Computed values

| crystal | method | remark | thermochemical threshold energy at 0 K [eV] |
|---|---|---|---|
| the gas-phase dissociative electron attachment e⁻ + SiHMe(OEt)2 → SiMe(OEt)2 + H⁻ | CCSD(T)//ωB97X-D3(BJ) | not checked against measurements | 3.35 |
| dissociation of an isolated HfOCl molecule into HfCl and O⁻ upon capture of a free electron | B2GP-PLYP-D3(BJ)//ωB97X-D3(BJ) | not checked against measurements; spin-contaminated | 6.29 |
| gas-phase dissociative ionization e⁻ + SnMe3(GeH3) → SnMe3⁺ + GeH3 + 2 e⁻ | PBE0-D3(BJ)//ωB97X-D3(BJ) | not checked against measurements | 9.06 |
| gas-phase dissociative ionization e⁻ + CoCl2(OMe2) → CoCl2⁺ + Me2O + 2 e⁻ | ωB97M-V//ωB97X-D3(BJ) | not checked against measurements | 11.70 |